DFT results

Q: What does BLYP give for NiAg$_2$Cu$_3$ (P2/m, #10)?
A: The mean atomic volume is 14.5 Å³ per atom.

Task: estimate the r²SCAN result for NaAgTe (Cmme, #67) (remark: doubtful: it relaxed to a cell whose proportions differ from the given one's by over 8%).
Answer: harmonic mean of the directional hole effective masses 0.859 m0, VRH shear modulus G 4.42 GPa, polycrystalline Young's modulus (Hill) 12.14 GPa, Poisson's ratio (Hill) 0.375 and longitudinal wave velocity of the polycrystalline aggregate 2.240 km/s

Q: What does GGA-PBEsol give for WMoSn (I4/mmm, #139) (at 4.5 GPa)?
A: The lowest q = 0 optical phonon frequency ν$_{opt}$ (minus sign if imaginary) is 63.77 cm^-1.

Task: estimate the r2SCAN+D3(BJ) result for Hf$_3$Te$_2$ (I4/mmm, #139).
Answer: DOS within ~0.2 eV of E$_F$ 0.429 states/eV per atom

Q: What does LAK give for half-Heusler HfIrSb?
A: The harmonic mean of the directional hole effective masses is 0.276 m0.

Task: estimate the HSEsol result for ordered MgSe$_{0.5}$Te$_{0.5}$ (R3m, #160).
Answer: calculated bandgap 2.48 eV

Task: estimate the r2SCAN+D3(BJ) result for Sn$_3$ZnO$_4$ (Amm2, #38) (-1% biaxial strain in the (001) plane).
Answer: strain-induced change in total energy 2.013 meV per atom and mean in-plane normal stress in the tension-positive convention -1.915 GPa

Task: estimate the r²SCAN result for CsRbKIrBr$_6$ (F-43m, #216).
Answer: mean atomic volume 34.8 Å³ per atom

Q: What does PET-MAD-S 1.6 (machine-learned potential) give for GaAl$_2$B$_2$N$_5$ (Cm, #8)?
A: The compression modulus is 251 GPa.

Task: estimate the MACE-MPA-0 (machine-learned potential) result for BaCa$_2$Mg (P4/mmm, #123).
Answer: VRH shear modulus G 10.02 GPa, polycrystalline Young's modulus (Hill) 25.16 GPa, elastic stiffness coefficient c$_{11}$ 29.02 GPa, elastic stiffness coefficient c$_{12}$ 8.30 GPa, elastic stiffness coefficient c$_{13}$ 13.76 GPa and elastic stiffness coefficient c$_{33}$ 24.50 GPa

Q: What does PET-OMat-S+D3(BJ) (machine-learned potential) give for HfZrNiS4 (Cm)?
A: The mean atomic volume is 18.3 Å³ per atom.

Task: estimate the MACE-MPA-0 (machine-learned potential) result for In$_2$Te (R-3m, #166) (at 4 GPa).
Answer: mean atomic volume 28.5 Å³ per atom

Task: estimate the SOGGA result for Ni$_2$Ge$_3$O$_8$ (C2/m, #12) (remark: doubtful).
Answer: effective mass of electrons 3.54 m0

Q: What does GGA-PBEsol give for BeZnS$_2$ (P-4m2, #115) (+3% uniaxial strain along [001])?
A: The mean atomic volume is 16.7 Å³ per atom.

Task: estimate the r²SCAN result for Cs$_2$BaCl$_4$ (I4/mmm, #139).
Answer: effective mass of electrons 0.47 m0

Q: What does rVV10 give for InGa$_2$Te$_2$Se (Cm, #8)?
A: The lowest q = 0 optical phonon frequency ν$_{opt}$ (minus sign if imaginary) is 32.29 cm^-1.